## bare TiN(100), reaction [C4H9S]* + TiI4 → I* + [C4H9S]TiI3* at a full inhibitor layer of butanethiol (bound by BuSH → C4H9S* + ½ H2; 5.6 per nm²), less one molecule per cell,, 1.78 nm² cell
optB88-vdW//r2SCAN+rVV10 results
remark: not checked against measurements; the reference layer relaxed to a lower form; the top is only an upper limit; the top may be a constrained point on the way into the layer; the top of the way in, as none of the reaction's own was located
ETS − E(separated reactants): 1.85 eV

## bare amorphous Al2O3 surface, reaction Ru(tmm)(CO)3 → Ru(tmm)(CO)2* + CO (Ru(tmm)(CO)3 = tricarbonyl(trimethylenemethane)ruthenium), 1.11 nm² surface unit cell
HSE06-D3(BJ)//r2SCAN+rVV10 results
remark: r2SCAN+rVV10 missed its lab check on barriers; one patch of a glass that a learned potential made
ETS − E(separated reactants): -0.11 eV

## a-SiO2 (4.1 OH/nm²), reaction CCTBA → Co2(CO)5(C6H10)* + CO (CCTBA = dicobalt hexacarbonyl tert-butylacetylene), 1.45 nm² surface unit cell
optB88-vdW//r2SCAN+rVV10 results
remark: r2SCAN+rVV10 missed its lab check on barriers; an approximate top, which may be no true saddle; an unconfirmed saddle; one patch of a glass that a learned potential made; the saddle may be that of another motion; the slab has a lower form
ETS − E(separated reactants): 0.26 eV

## hydroxylated monoclinic HfO2(-111) surface with 2.3 terminal and 2.3 bridging OH groups per nm², reaction Ru(tmm)(CO)3 → RuC7H6O3* (in which the surface's O-H bond parts; Ru(tmm)(CO)3 = tricarbonyl(trimethylenemethane)ruthenium) at a full inhibitor layer of (dimethylamino)trimethylsilane (bound by SiMe3(NMe2) + H* → SiC3H9* + C2H7N; 3.1 per nm²), 1.31 nm² surface unit cell
r2SCAN+rVV10 results
remark: not checked against measurements; a higher saddle may lie on the way
ETS − E(separated reactants): 3.03 eV
activation energy Ea referenced to the adsorbed state: 3.46 eV
shift of the transition-state energy by the inhibitor, inhibited less uninhibited surface, each at its best site: 3.32 eV